DFT results

We ran HISS on monoclinic ferric arsenate (remark: not the ground state) and found that its calculated band gap is 4.8 eV. When Rh3Co7 in P-6m2, No. 187 is calculated with PET-OMat-S (machine-learned potential), the formation energy is 0.0 eV per atom. When a SrScAs(100) slab in I4/mmm, No. 139 (film thickness 6.6 Å) is calculated with HSE06 hybrid DFT (remark: doubtful: it includes the strain energy of another functional's geometry), the surface energy is 0.8 J/m². We ran HISS on a magnesium orthogermanate(001) slab in Fddd, No. 70 (film thickness 10.8 Å) (remark: doubtful: it includes the strain energy of another functional's geometry) and found that its surface energy is 1.2 J/m². We ran HSE06 hybrid DFT on a V_P^{0} center in BaIr2BP in I4mm, No. 107 (supercell size: 25 atoms, reference: pure elements) (remark: doubtful: it includes the strain energy of another functional's geometry) and found that its formation energy is 3.2 eV. We ran GLLB-SC on a germanium monosulfide(11-20) slab in R3m, No. 160 (film thickness 9.4 Å) and found that its calculated band gap is 1.2 eV. Experiment gives bulk GeS (Pnma) a band gap of 1.65 eV. When the (001) surface of Ru2Co3 in Immm (12.6 Å film) is calculated with HSE06 hybrid DFT, the magnetic moment is 1.8 μB per atom. We ran r2SCAN meta-GGA on a V_Ni^{0} center in CaPdNiAl5 in Imm2, No. 44 (32 atoms/cell) and found that its mean outward shift of the defect site's first shell of neighbours is 0.027 Å and its largest shift of a host atom is 0.209 Å.